Calculated properties

formula; symmetry; functional; calculated electronic band gap [eV]
Ba3WN4; Pmn21, orthorhombic; HSE06 hybrid DFT; 2.54